Simulation summary

According to MEAM (force field), the B20 AlPt(001) surface (7.4 Å slab) has a surface energy of 1.26 J/m2.
According to MACE-MPA-0 (machine-learned potential), the (010) surface of sodium lithium titanium oxide (NaLiTi2O4) (C2/m) (5.8 Å slab) has a surface energy of 1.00 J/m2.
According to SevenNet-l3i5 (machine-learned potential), the (11-20) surface of indium gallium aluminum phosphide (In2Ga2AlP5) (R3m) (6.0 Å slab) has a surface energy of 0.67 J/m2.
According to PW91, the (11-20) surface of Ga2NAs (P3m1) (5.4 Å film) (remark: doubtful: it includes the strain energy of another functional's geometry) has a surface energy of 0.27 J/m2.
At the PBEsol level, the (110) surface of TiAgAl2 intermetallic (P4/mmm) (4.1 Å slab) shows a surface energy of 1.48 J/m2.
At the revPBE level, the (110) surface of galena (PbS) (10.6 Å slab) (remark: doubtful: it includes the strain energy of another functional's geometry) shows a surface energy of 0.37 J/m2.
According to WC, the (11-20) surface of Li4Mg2AuGa intermetallic (R3m) (6.9 Å slab) (remark: doubtful: it includes the strain energy of another functional's geometry) has a surface energy of 0.94 J/m2.
At the LDA (VWN) level, the NiAs-type AuSn(11-20) surface (4.3 Å slab) (remark: doubtful: it includes the strain energy of another functional's geometry) shows a surface energy of 0.75 J/m2.
According to PET-OMat-S (machine-learned potential), the (111) surface of CoAl3 intermetallic (Pm-3m) (6.5 Å slab) has a surface energy of 0.89 J/m2.
At the PET-MAD-S 1.6 (machine-learned potential) level, the (10-10) surface of BiPd intermetallic (P6_3/mmc) (14.7 Å slab) shows a surface energy of 0.67 J/m2.
At the r2SCAN level, the CoGeIrSi(100) surface (P2_1) (9.2 Å slab) shows a surface energy of 1.63 J/m2.
At the LDA level, the zincblende GaP(110) surface (7.8 Å slab) shows a surface energy of 1.00 J/m2. Experimentally, it has a surface energy of 1.9 J/m² (zinc-blende, (110) face).